Ga$_{2}$AgSe$_{4}$ (space group P$\bar{4}$2m, tetragonal) / HISS / density of states within about 0.4 eV of the Fermi level 0.369 states/eV per atom
Al$_{3}$Cu$_{2}$Ag$_{2}$ (space group R3m, rhombohedral) / r2SCAN+rVV10 / density of states within about 0.4 eV of the Fermi level 0.258 states/eV per atom
InZn$_{2}$Rh$_{4}$Mg (space group P4/mmm, tetragonal) / r2SCAN / density of states within about 0.4 eV of the Fermi level 0.480 states/eV per atom
CuCoTi$_{2}$ (space group Fm$\bar{3}$m, cubic) / PBEsol / density of states within about 0.4 eV of the Fermi level 1.183 states/eV per atom
Pd$_{5}$YMgP$_{2}$ (space group P4/mmm, tetragonal), Co$_{Pd}$ defect (14-fold site), 1 out of 20 / PBEsol / density of states within about 0.4 eV of the Fermi level 0.365 states/eV per atom / spin polarisation near the Fermi level -24.92 % / net spin moment of the cell 0.682 μB / largest spin moment on one atom 1.058 μB
Ni$_{5}$Pt$_{2}$Co$_{2}$Mn$_{3}$ (space group Pm, monoclinic), Ag$_{Pt}$ defect (next to 4 Co, 4 Mn, 2 Ni and 2 Pt), 1 out of 4 / GAM / density of states within about 0.4 eV of the Fermi level 0.992 states/eV per atom / spin polarisation near the Fermi level -53.59 % / net spin moment of the cell 35.73 μB / largest spin moment on one atom 3.591 μB
Ni$_{7}$Pd (space group Fm$\bar{3}$m, cubic), Pd$_{Ni}^{0}$ defect (next to 12 Ni), 32 atoms per supercell / HSE12s (remark: doubtful: the run may have ended in a false, metastable or unconverged electronic or spin state) / density of states within about 0.4 eV of the Fermi level 0.307 states/eV per atom / spin polarisation near the Fermi level -44.69 % / net spin moment of the cell 29.44 μB / largest spin moment on one atom 1.275 μB
Ba$_{2}$GeBi$_{5}$ (space group I4mm, tetragonal), Ge$_{Bi}^{0}$ defect (5-fold site), 32 atoms per supercell / LDA (remark: doubtful: the cells may differ in a second way, such as a distortion that only some of them made, so their differences needn't come from the stated change) / density of states within about 0.4 eV of the Fermi level 0.486 states/eV per atom